Q: What does DFT-PBEsol give for NaV₂O₄ [#15]?
A: The local spin moment on V is 0.61 μ_B.